Computed values

Ti$_{6}$Zn$_{5}$CoN$_{2}$ (Imma), long dopant–dopant distance by LDA => electronic density of states near the Fermi level (within about 0.4 eV) 0.786 states/eV per atom